Within HSE, an O vacancy in amorphous In-Ga-Zn oxide (In:Ga:Zn = 1:1:2) (162-atom sample no. 4) (remark: a learned potential made the glass; not checked against measurements; the RPA puts such levels lower in energy) is found to have a trap depth below EC of the (+2/0) level, with the energetically preferred site taken for each charge of 0.04 eV.
O_i in a-Ga-Zn-O (Ga:Zn = 1:2) (peroxide site (stable at charge 0), O(1) coordinated by Zn 1.96 Å, Ga 1.98 Å, O(2) by Ga 1.89 Å, Zn 2.08 Å) was studied in DD-PBE0 (remark: a learned potential made the glass; not checked against measurements, and a related check on crystals missed; a single hole may be bound too weakly; one site in one model), where its E_CBM - E(0/-) equals 1.93 eV, its E_CBM - E(-/2-) equals 2.44 eV, its E(0/-) - E_VBM equals 2.06 eV and its E(-/2-) - E_VBM equals 1.55 eV.
Within HISS, O_i in a-In-Zn-O (In:Zn = 1:3) (at a site where it rests at charge 0 as a peroxide ion, with O bonded to Zn at 2.01 Å, Zn at 2.09 Å, In at 2.21 Å, and O bonded to Zn at 1.97 Å, In at 2.15 Å) (remark: a learned potential made the glass; not checked against measurements, and a related check on crystals missed; one site in one model) is found to have an E_CBM - E(0/2-) of 0.79 eV and an E(0/2-) - E_VBM of 2.25 eV.
Within DD-PBE0, H_i in a-In-Si-O (In:Si = 14:1) (averaged over sites) (remark: a learned potential made the glass; not checked against measurements; some of its traps are shallow in r2SCAN, and may ionise in a larger cell) is found to have an E_CBM - E(+/-) of -0.92 eV and a trap depth below EC of the (+1/-1) level, after any downhill migration hop in each charge state of -0.92 eV.
interstitial oxygen in amorphous InGaZnO₄ quenched at 3 K/ps (at a site where it rests at charge 0 as a peroxide ion, with O bonded to Ga at 2.01 Å, In at 2.19 Å, In at 2.30 Å, and O bonded to Zn at 1.96 Å, In at 2.42 Å) was studied in HSE (remark: a learned potential made the glass; not checked against measurements, and a related check on crystals missed; the RPA puts such levels lower in energy; one site in one model), where its E_CBM - E(0/2-) equals 0.89 eV.
oxygen vacancy (V_O) in amorphous indium tin oxide with In:Sn = 5:1 (averaged over sites) was studied in HSE (remark: a learned potential made the glass; not checked against measurements; the RPA puts such levels lower in energy; some of its traps are shallow in r2SCAN, and may ionise in a larger cell; leaves out sites that trap nothing; at some sites another trap is over 1 eV lower), where its E_CBM - E(2+/0) equals -0.77 eV, its trap depth below EC of the (+2/0) level, after any downhill migration hop in each charge state equals -1.01 eV and its +2/0 charge transition level below the conduction-band edge, without any site change between charge states equals -0.64 eV.
O_i in amorphous In₂O₃ (at a site where it relaxes in charge state 0 to a peroxide ion, with O–In bonds of 2.17, 2.46 and 2.46 Å on one O and 2.12 and 2.22 Å on the other) was studied in r²SCAN (remark: a learned potential made the glass; not checked against measurements, and a related check on crystals missed; the RPA puts such levels lower in energy; one site in one model; may include the glass's own relaxation; includes a lasting rearrangement of the glass), where its E_CBM - E(0/2-) equals 0.62 eV.
an O vacancy in amorphous In-Ga oxide (In:Ga = 1:5) (mean over sites) was studied in HISS (remark: a learned potential made the glass; not checked against measurements), where its E_CBM - E(2+/0) equals 0.43 eV.
Within DD-RSH-CAM, an Er_Mo center in molybdenite (molybdenum disulfide) (#194) (remark: this method missed its lab check; 4f levels left out) is found to have an E_CBM - E(-/2-) of 0.52 eV.
Within HSE, the Cl dopant at the O site of amorphous In-Ga-O with cation ratio In:Ga = 1:2 (in place of an O atom that was bonded to four Ga atoms at 1.88, 1.94, 2.03 and 2.07 Å) (remark: a learned potential made the glass; not checked against measurements; one site in one model; one of its charges may have a lower form; includes a lasting rearrangement of the glass) is found to have an E_CBM - E(+/-) of -0.70 eV.
N on O's site in amorphous In-Ga-Zn oxide (In:Ga:Zn = 4:1:1) (at an O site originally bonded to In at 2.04 Å, In at 2.09 Å, In at 2.12 Å) was studied in HSE06 (relaxed in HSE06) (remark: a learned potential made the glass; not checked against measurements, and a related check on crystals missed; the RPA puts such levels lower in energy; one site in one model), where its E_CBM - E(+/-) equals 0.21 eV.